Simulation summary

A vacancy of O in hexagonal La2O3 (P-3m1) (on the O site with 4 La neighbours at a mean 2.39 Å, net spin 1 μB at charge -1 and 2 μB at charge -2, in a metastable form at charge -1) was studied in HSE06 (remark: one charge is never the lowest (negative U); the spin is unsure; the host also self-traps holes; such values missed their lab check), where its full width at half maximum of the emission band at 0 K for hole capture at charge -2 equals 0.38 eV.
Within LAK on r²SCAN geometries, an O atom (bonded to 1 In, 1 Ga and 2 Zn; 3.45 Å from the defect) at interstitial H (charge -1; as H on metal; nearest metals Ga at 1.7 Å, Zn at 1.7 Å, Ga at 2.5 Å, Zn at 2.7 Å and Ga at 3.0 Å) in amorphous In-Ga-Zn-O (In:Ga:Zn = 1:2:1) (remark: such values missed their lab check; a learned potential made the glass; usually not the lowest form at this charge; includes a lasting rearrangement of the glass) is found to have a ¹⁷O QCC (C_Q) of -3.96 MHz.